At the LAK level, monoclinic HfGeSi2O8 (P2, No. 3) (remark: doubtful) shows a direction-averaged hole mass mh (harmonic mean) of 2.163 m0.
At the PBE level, triclinic KMoS2 (potassium molybdenum sulfide) (P-1, No. 2) (uniaxially strained by +2% along [100], zero transverse strain) (remark: doubtful) shows a direction-averaged hole mass mh (harmonic mean) of 2.267 m0.
According to LDA, rhombohedral GaAlN2 (gallium aluminum nitride) (R3m, No. 160) has a direction-averaged hole mass mh (harmonic mean) of 0.519 m0.
According to rSCAN, Ga3AlP3Sb (Pmm2) (on the lattice of Ga3AlAs3Sb) has a direction-averaged hole mass mh (harmonic mean) of 0.174 m0.
At the PBE level, orthorhombic HfZr3O8 (hafnium zirconium oxide) (Amm2, No. 38) ((010) plane strained biaxially by -0.5%) (remark: doubtful) shows a direction-averaged hole mass mh (harmonic mean) of 1.522 m0.
At the r2SCAN level, rhombohedral In2O3 (indium oxide) (R-3, No. 148) (+3.6% shear deformation between [0001] and [11-20]) (remark: doubtful) shows a direction-averaged hole mass mh (harmonic mean) of 1.960 m0.
At the LDA level, InGaY2N4 (Pm) (remark: doubtful) shows a direction-averaged hole mass mh (harmonic mean) of 1.803 m0.
At the PBEsol level, MgSc2S4 (Fd-3m) shows a direction-averaged hole mass mh (harmonic mean) of 0.542 m0.
At the PBEsol level, hexagonal SnO2 (tin oxide) (P6422, No. 181) (remark: doubtful) shows a direction-averaged hole mass mh (harmonic mean) of 6.417 m0.
At the BLYP level, orthorhombic BaSrHf2O6 (barium strontium hafnium oxide) (Imm2, No. 44) (in the unit cell of BaSrTi2O6) (remark: doubtful) shows a direction-averaged hole mass mh (harmonic mean) of 0.856 m0.
According to LAK, Mg2CdWO6 (Imm2) (remark: doubtful) has a direction-averaged hole mass mh (harmonic mean) of 1.261 m0.
At the PBE level, monoclinic BaSrTi2O6 (barium strontium titanium oxide) (Pm, No. 6) (remark: doubtful) shows a direction-averaged hole mass mh (harmonic mean) of 1.181 m0.
At the PBEsol level, orthorhombic Pb3S2Se (Cmcm, No. 63) shows a direction-averaged hole mass mh (harmonic mean) of 0.129 m0.
According to PBE+D3(BJ), monoclinic GeSi4C5 (Cm, No. 8) (at 8 GPa) has a direction-averaged hole mass mh (harmonic mean) of 0.480 m0.
At the LDA (VWN) level, hexagonal WMoS2Se2 (P-6m2, No. 187) ([1-100] axis strained uniaxially by +1.5%) shows a direction-averaged hole mass mh (harmonic mean) of 0.725 m0.
According to r2SCAN, monoclinic Ta3NbN4 (tantalum niobium nitride) (C2, No. 5) has a direction-averaged hole mass mh (harmonic mean) of 0.185 m0.
According to PBEsol, monoclinic Fe2GeS2Se (Pc, No. 7) (remark: doubtful) has a direction-averaged hole mass mh (harmonic mean) of 0.753 m0.
According to PBE, monoclinic Hf2ZrTiO8 (hafnium zirconium titanium oxide) (Pm, No. 6) ((010) plane strained biaxially by +3%) has a direction-averaged hole mass mh (harmonic mean) of 1.249 m0.
According to PBEsol, orthorhombic TaSbO5 (Amm2, No. 38) ([010] axis strained uniaxially by -0.8%) has a direction-averaged hole mass mh (harmonic mean) of 1.971 m0, a strain energy Es of 0.779 meV atom⁻¹ and a σ_uniaxial (tensile > 0) of -2.028 GPa.
At the PBE+D3 level, trigonal Zn4S3Se (P3m1, No. 156) shows a direction-averaged hole mass mh (harmonic mean) of 0.387 m0.
According to r2SCAN, a two-dimensional crystal of SnSe2 (tin selenide) has a direction-averaged hole mass mh (harmonic mean) of 0.377 m0.
At the r2SCAN level, PbMgFeH6 (F-43m) shows a direction-averaged hole mass mh (harmonic mean) of 3.067 m0.
According to PBEsol, hexagonal Fe2Se3O9 (P63/m, No. 176) (uniaxially strained by +3% along [0001], zero transverse strain) (remark: not the ground state; doubtful) has a direction-averaged hole mass mh (harmonic mean) of 3.179 m0.
At the LDA level, monoclinic InGa3Al4N8 (indium gallium aluminum nitride) (Cm, No. 8) shows a direction-averaged hole mass mh (harmonic mean) of 0.767 m0.